First-principles data

tetragonal Fe4Co2SnSi (P-4m2), Ru-for-Fe substitution (Ru_Fe) (13-fold site), 1/16 substitution | OFR2 (remark: doubtful: it includes the strain energy of another functional's geometry) | substitution energy -0.06 eV
Sr2SiF8 (C2/m) | PET-MAD-S 1.6 (machine-learned potential) | bulk modulus B 66 GPa
trigonal WCuAl (P3112) | optB88-vdW | density of states N(E) averaged over approximately E_F ± 0.2 eV 0.617 states/eV per atom
HfPtSi (Pnma), Cu substituting for Si, 1 in 8 | MACE-MPA-0 (machine-learned potential) | substitution energy 1.24 eV
SbTe5 (P2/m) | r²SCAN | unit-cell edge length a 5.861 angstrom | b-axis length 4.256 angstrom | lattice constant c 8.084 angstrom
tetragonal MgSn3 (I4/mmm), Ga-for-Sn substitution (Ga_Sn) (site 2 of 2), 1/24 substitution | LDA | density of states N(E) averaged over approximately E_F ± 0.4 eV 0.468 states/eV per atom
Sc2Zn (I4/mmm), (100) surface, 8.1 Å film | HISS | work function Φ 3.34 eV
rhombohedral Hf4Ti4C5 (R3m), Cl-for-C substitution (Cl_C) (site 3 of 3), 1/10 substitution | HSE | density of states N(E) averaged over approximately E_F ± 0.4 eV 0.313 states/eV per atom
AlB2-type TiB2 (P6/mmm), S substituting for B, 1 in 16 | MACE-MPA-0 (machine-learned potential) | substitution energy 3.17 eV
monoclinic Pt3Ni5GeSi3 (Pm), neutral Pt monovacancy (V_Pt) (10-fold site), supercell size: 24 atoms, reference: pure elements | GGA-PBEsol (remark: doubtful: a label or description may not fit the structure that was computed) | formation energy E_f 1.26 eV
monoclinic TaWSSe3 (Cm), P-for-Se substitution (P_Se) (site 1 of 6), 1/12 substitution | r²SCAN+D3(BJ) | substitution energy 1.54 eV
orthorhombic BaMnN3 (Cmcm), (100) surface plane, t_film = 8.3 Å | HSE03 (remark: doubtful: this k-mesh is coarse for a metal) | work function Φ 3.64 eV
monoclinic AsP (P2/m), freestanding sheet, 1 ML | PBEsol+D3(BJ) | VBM depth below vacuum 5.80 eV
Zr2S3Se (C2/m), sheet, 1 layer | r²SCAN+rVV10 | E_vac − E_CBM 5.22 eV
orthorhombic PtAu (Cmmm), (100) surface plane, t_film = 8.3 Å | r²SCAN | work function Φ 5.02 eV
monoclinic Sr2BiSbO2S3 (Cm) | SOGGA11 (remark: doubtful: it includes the strain energy of another functional's geometry) | excess enthalpy over a mechanical mixture of C2/m Sr2Sb2O2S3 and C2/m Sr2Bi2O2S3 0.318 meV per atom